Crystal; Theory; Strongest Raman line [cm-1]; Strongest Raman line percent of area; Strongest Raman line efficiency [×10⁻⁹ per cm per sr]; Total Raman efficiency [×10⁻⁹ per cm per sr]; Mean electronic permittivity
wurtzite-derived ZnTiN₂; DFT-r2SCAN; 619; 29; 810; 2700; 7.25